DFT results

Sb₃AsTe₆ (P2₁/m) by r2SCAN+D4 => net magnetization 0.00 Bohr magnetons per atom
Fe5Ir3 (Cmmm) by DFT (r2SCAN) => net magnetization 2.31 Bohr magnetons per atom